Task: estimate the r2SCAN+rVV10 result for trigonal HfSnTe4 [P-3m1, No. 164] (at p = 4 GPa).
Answer: calculated band gap 0.00 eV